Simulation summary

Within PBEsol on HSE06 geometries, Zn on Al's site next to Zn on Al's site in wurtzite AlN (P63mc) (charge 0, spin 1, about Cs symmetry, nucleus: Al with 4 N at 1.87 to 1.90 Å, 2.91 Å from the atom with the most spin) (remark: not a gapped ground state in this method; sensitive to the k-mesh; the isotropic part lacks core polarization) is found to have an isotropic component of the aluminum-27 hyperfine interaction of -6.16 MHz and an axial part b of the aluminum-27 hyperfine interaction (A∥ = A_iso + 2b) of 0.31 MHz.